Simulation summary

r2SCAN meta-GGA gives Ti2AgCu (space group P4mm) a density of states within about 0.2 eV of the Fermi energy of 0.562 states/eV per atom, an average band velocity magnitude at EF of 3.779 10⁵ m/s, a free-carrier plasma energy averaged over all directions of 3.930 eV, a free-carrier plasma energy in the ab plane of 4.243 eV, a Drude plasma frequency for light polarized along c of 3.211 eV and a ⟨ρλ⟩ (orientational average) of 12.99 10⁻¹⁶ Ω m². DFT (PBEsol) predicts that TaNbGe (space group Fmmm) (-2% uniaxial strain along [001]) has a density of states within about 0.2 eV of the Fermi energy of 0.591 states/eV per atom, a ΔE vs. the undeformed cell of 5.646 meV/atom and an axial stress under uniaxial loading (tensile positive) of -5.702 GPa. BEEF-vdW gives RhIrMo2 (space group P4/mmm, No. 123) a density of states within about 0.2 eV of the Fermi energy of 0.569 states/eV per atom and an average band velocity magnitude at EF of 6.493 10⁵ m/s. r2SCAN meta-GGA predicts that MoCdN2 (space group P63mc, No. 186) has a density of states within about 0.2 eV of the Fermi energy of 0.137 states/eV per atom, a G_VRH of 90.13 GPa, a Young's modulus E in the Hill approximation of 235.7 GPa, a second-order elastic constant C11 of 398.6 GPa, a second-order elastic constant C12 of 142.2 GPa and a second-order elastic constant C13 of 83.79 GPa. DFT (PBEsol) gives Ta2Hf2CN3 (space group P3m1, No. 156) a density of states within about 0.2 eV of the Fermi energy of 0.369 states/eV per atom, a G_VRH of 173.3 GPa, a Young's modulus E in the Hill approximation of 437.6 GPa, a second-order elastic constant C11 of 576.0 GPa, a second-order elastic constant C12 of 173.2 GPa and a second-order elastic constant C13 of 169.1 GPa. LAK predicts that TlBaLiSb2 (space group I-4m2, No. 119) has a density of states within about 0.2 eV of the Fermi energy of 0.161 states/eV per atom. r2SCAN+SOC predicts that W3Ge5As (space group C2) has a density of states within about 0.2 eV of the Fermi energy of 0.320 states/eV per atom. vdW-DF3-opt2 gives Sc2RuNi (space group P4/mmm) (at 10 GPa) a density of states within about 0.2 eV of the Fermi energy of 0.408 states/eV per atom.